DFT results

| crystal | symmetry | theory | remark | formation energy [eV/atom] |
|---|---|---|---|---|
| WCo₃ | P4/mmm, no. 123 | DFT (PBEsol) | - | 0.07 |
| Hf₂MoCd | P4/mmm, no. 123 | OFR2 | - | -0.12 |
| Cd₂Hg₂S₃Se | Pm, no. 6 | DFT (r2SCAN) | - | -0.49 |
| CdHgZn₂S₄ | I4̄2m, no. 121 | DFT (r2SCAN) | - | -0.72 |
| TaRuNiPt | Pmmm, no. 47 | DFT (r2SCAN) | - | -0.49 |
| TaW₄TiN₆ | P6̄m2, no. 187 | MACE-MPA-0 (machine-learned potential) | - | -0.61 |
| PNO₂Br₆ | C2/m, no. 12 | r2SCAN+D3(BJ) | doubtful: it includes the strain energy of another functional's geometry | -0.23 |
| TbPdAl₅ | P4/mmm, no. 123 | DFT (r2SCAN) | - | -0.58 |
| MgZrIrIn | F4̄3m, no. 216 | DFT-LDA | - | -0.54 |
| Ti₈Rh | I4/mmm, no. 139 | DFT (PBEsol) | - | -0.15 |
| Fe2RuAl3 | P4/mmm | PET-OMat-S (machine-learned potential) | - | -0.42 |
| FePtNi₃ | Cmcm, no. 63 | SOGGA | doubtful: it includes the strain energy of another functional's geometry | -0.10 |
| Hf₄Si₂CP | P3̄m1, no. 164 | revTPSS | - | -0.88 |
| SbGaH6 | Fm-3m | DFT (r2SCAN) | - | 0.36 |
| MoCu₃S₄ | Imm2, no. 44 | DFT (r2SCAN) | - | -0.41 |
| ULa₂O₆ | P3̄m1, no. 164 | DFT (PBEsol) | - | -3.39 |
| YLuCu2Te4 | P2/m | WC | doubtful: it includes the strain energy of another functional's geometry | -0.79 |
| Zn3SnHg2S6 | P1 | optB86b-vdW | doubtful: it includes the strain energy of another functional's geometry | -0.53 |
| Pb7SnTe8 | Fm-3m | DFT (r2SCAN) | - | -0.48 |
| Ti₃Rh₆Fe₂Ir | C2/m, no. 12 | DFT (PBEsol) | - | -0.54 |
| Hg2Zn2SeTe3 | P-4m2 | AM05 | doubtful: it includes the strain energy of another functional's geometry | -0.29 |
| Mn₃Pt₅ | P4/mmm, no. 123 | DFT (PBEsol) | not the ground state | -0.22 |
| NaAuF₄ | P4/mmm, no. 123 | DFT-LDA | - | -1.54 |
| MoRh | Pmma, no. 51 | DFT (PBEsol) | - | -0.21 |
| Co₃Ag₄Cu₅ | P3m1, no. 156 | TM | doubtful: it includes the strain energy of another functional's geometry | 0.19 |
| SrMnSi | P4/nmm, no. 129 | SevenNet-0 (machine-learned potential) | - | -0.31 |
| NiAgAu₂In₂ | P3m1, no. 156 | WC | - | -0.05 |
| CoNiC₂ | Pm, no. 6 | RPA@r2SCAN | doubtful: it includes the strain energy of another functional's geometry | 0.67 |
| TiNbCo₂Cu | P4₂/mnm, no. 136 | r2SCAN+rVV10 | doubtful: it includes the strain energy of another functional's geometry | -0.05 |
| GeTiO₃ | Amm2, no. 38 | DFT (r2SCAN) | - | -2.37 |
| TiSeTe | P21/m | SevenNet-l3i5 (machine-learned potential) | doubtful: it includes the strain energy of another functional's geometry | -0.93 |
| TlNa₂Bi | Pmmn, no. 59 | DFT (r2SCAN) | - | -0.39 |